Computed values

We ran rVV10 on Pt3S2Se4 (space group P-3m1) and found that its density of states N(E) averaged over approximately EF ± 0.2 eV is 0.222 states/eV per atom, its GH is 31.62 GPa, its VRH-averaged elastic modulus E is 78.81 GPa, its c11 is 167.6 GPa, its c12 is 54.47 GPa and its c13 is 33.36 GPa.
When Ba2HfS4 (barium hafnium sulfide) (space group I4/mmm) (-2.25% biaxial strain parallel to (001)) is calculated with DFT-PBEsol, the atomic volume is 26 Å^3/atom.
We ran DFT-PBEsol on ZnV4GaC2 (space group P-6m2) and found that its electrical resistivity at 300 K is 32 μΩ cm.
When YRhTe (space group F-43m) is calculated with PBEsol+DMFT, the long-time d-shell moment in the paramagnet (maximum over sites) is 0.026 Bohr magnetons and the max. instantaneous d moment is 1.094 Bohr magnetons.